Calculated properties

At the DFT-HSE06 level, NaLa₂TlSe₄ (space group P2/m, No. 10) shows an average distance from the Se site to its 6 nearest neighbors of 3.143 angstrom.